DFT results

CH2CC(C)CHCHC on Ni/Si-terminated NiSi(111)
functional: optB88-vdW//rev-vdW-DF2
remark: the same calculation in rev-vdW-DF2 missed its lab check
formation energy relative to CH4(g) and H2(g): 8.84 eV

a-InGaZnO (In:Ga:Zn = 2:3:1) with one O atom replaced by N, at an O site originally bonded to Ga at 1.86 Å, In at 2.05 Å, Ga at 2.23 Å, Fermi level at the conduction band minimum, against ½N2 and ½O2
functional: DD-PBE0
remark: a learned potential made the glass; not checked against measurements, and a related check on crystals missed; one site in one model; may include the glass's own relaxation
E_form, charge state +1: 5.57 eV
E_form, charge state -1: 2.96 eV

N on O's site in amorphous Ga-Zn oxide (Ga:Zn = 1:5), at an O site originally bonded to Ga at 1.81 Å, Zn at 1.86 Å, Zn at 1.92 Å, Fermi level at the conduction band minimum, against ½N2 and ½O2
functional: HSE06 (relaxed in HSE06)
remark: a learned potential made the glass; not checked against measurements, and a related check on crystals missed; one site in one model; includes a lasting rearrangement of the glass
E_form, charge state +1: 4.97 eV

N on O's site in amorphous In-Ga oxide (In:Ga = 1:1), at an O site originally bonded to Ga at 1.84 Å, Ga at 1.84 Å, In at 2.18 Å, Fermi level at the conduction band minimum, against ½N2 and ½O2
functional: DFT (r2SCAN)
remark: a learned potential made the glass; not checked against measurements, and a related check on crystals missed; one site in one model
E_form, charge state -1: 4.34 eV